DFT results

HCOO(ads) → CO2(ads) + H(ads) on the Mo(110) surface
functional: harmonic transition-state theory on rev-vdW-DF2
remark: this method missed its lab check on barriers
log10 of the rate constant of the forward reaction in s⁻¹ at 200 °C: 7.9
log10 of the rate constant of the forward reaction in s⁻¹ at 300 °C: 8.9
log10 of the rate constant of the forward reaction in s⁻¹ at 400 °C: 9.6
log10(k_rev/s⁻¹) at 300 °C, per site at unit coverages: 6.6

reaction Ru(CH2CHCHCH)(PhEt)* → Ru(PhEt)* + CH2CHCHCH* on Ru(10-11), PhEt: ethylbenzene
functional: harmonic transition-state theory on optB88-vdW//rev-vdW-DF2
remark: the same calculation in rev-vdW-DF2 missed its lab check on barriers; the saddle has no imaginary mode on a rigid slab; the barrier may be too low, as DFT didn't follow the whole path
log10 of the rate constant of the forward reaction in s⁻¹ at 200 °C: 9.4
log10 of the rate constant of the forward reaction in s⁻¹ at 300 °C: 10.1
log10 of the rate constant of the forward reaction in s⁻¹ at 400 °C: 10.5
log10(k_rev/s⁻¹) at 300 °C, per site at unit coverages: 6.2

surface reaction hfac(ads) + HCOOH(ads) → Hhfac(ads) + HCOO(ads) on Ir(211), Hhfac: hexafluoroacetylacetone (enol), hfac: hexafluoroacetylacetonate
functional: harmonic transition-state theory on rev-vdW-DF2
remark: this method missed its lab check on barriers
base-10 logarithm of the per-site forward rate constant in s⁻¹ at 200 °C and unit coverages: 7.4
base-10 logarithm of the per-site forward rate constant in s⁻¹ at 300 °C and unit coverages: 8.2
base-10 logarithm of the per-site forward rate constant in s⁻¹ at 400 °C and unit coverages: 8.8
log10(k_rev/s⁻¹) at 300 °C, per site at unit coverages: 2.6

splitting of CH2CCO* into co-products CH2C* and CO* on the (111) face of rhodium
functional: harmonic transition-state theory on r2SCAN+rVV10//rev-vdW-DF2
remark: the same calculation in rev-vdW-DF2 missed its lab check on barriers; the slab's lower magnetic state isn't used
log10 of the rate constant of the forward reaction in s⁻¹ at 200 °C: 12.2
log10 of the rate constant of the forward reaction in s⁻¹ at 300 °C: 12.3
log10 of the rate constant of the forward reaction in s⁻¹ at 400 °C: 12.5
log10(k_rev/s⁻¹) at 300 °C, per site at unit coverages: 0.0
log10 of the probability of reaction per surface impingement from the gas at 300 °C: 0.0

reaction Ir(acac)2* → Ir(acac)* + acac* on Al/Ir-terminated IrAl(110), acac: acetylacetonate
functional: harmonic transition-state theory on optB88-vdW//rev-vdW-DF2
remark: the same calculation in rev-vdW-DF2 missed its lab check on barriers; DFT didn't follow the whole path
log10 of the rate constant of the forward reaction in s⁻¹ at 200 °C: -2.4
log10 of the rate constant of the forward reaction in s⁻¹ at 300 °C: 0.6
log10 of the rate constant of the forward reaction in s⁻¹ at 400 °C: 2.7
log10(k_rev/s⁻¹) at 300 °C, per site at unit coverages: -2.8

surface reaction SiCl2CH3(ads) → SiClCH3(ads) + Cl(ads) on C49-TiSi2(021) with Si termination (lattice parameters a < c < b)
functional: harmonic transition-state theory on RPBE//rev-vdW-DF2
remark: the saddle is mainly another motion than the bond's breaking
log10 of the rate constant of the forward reaction in s⁻¹ at 200 °C: 6.4
log10 of the rate constant of the forward reaction in s⁻¹ at 300 °C: 7.4
log10 of the rate constant of the forward reaction in s⁻¹ at 400 °C: 8.1
log10(k_rev/s⁻¹) at 300 °C, per site at unit coverages: 4.3

SiHI3_ads → SiI3_ads + H_ads on silicon-terminated tetragonal MoSi2(112)
functional: harmonic transition-state theory on optB88-vdW//rev-vdW-DF2
remark: the same calculation in rev-vdW-DF2 missed its lab check on barriers; a pose with a barely broken bond is lower; further bonds break past the saddle
log10 of the rate constant of the forward reaction in s⁻¹ at 200 °C: 11.1
log10 of the rate constant of the forward reaction in s⁻¹ at 300 °C: 11.4
log10 of the rate constant of the forward reaction in s⁻¹ at 400 °C: 11.7

reaction RuCl2(CO)3* + AlCl3* → RuCl(CO)3* + AlCl4* on the Al-terminated RuAl(100) surface
functional: harmonic transition-state theory on r2SCAN+rVV10//rev-vdW-DF2
remark: the same calculation in rev-vdW-DF2 missed its lab check on barriers; only an estimate, as no saddle converged
base-10 logarithm of the per-site forward rate constant in s⁻¹ at 200 °C and unit coverages: 9.5
base-10 logarithm of the per-site forward rate constant in s⁻¹ at 300 °C and unit coverages: 10.0
base-10 logarithm of the per-site forward rate constant in s⁻¹ at 400 °C and unit coverages: 10.3
log10(k_rev/s⁻¹) at 300 °C, per site at unit coverages: 4.1

the reaction Al(CH3)2Cl* → Al(CH3)2* + Cl* on Al/Ni-terminated NiAl(110) precovered with 12.8 Al per nm², 0.94 nm² cell
functional: harmonic transition-state theory on RPBE//rev-vdW-DF2
remark: may be too fast, as any rise to the separated fragments isn't counted; further bonds break past the saddle
log10 of the rate constant of the forward reaction in s⁻¹ at 200 °C: 9.4
log10 of the rate constant of the forward reaction in s⁻¹ at 300 °C: 10.0
log10 of the rate constant of the forward reaction in s⁻¹ at 400 °C: 10.4
log10 of the probability of reaction per surface impingement from the gas at 300 °C: -3.7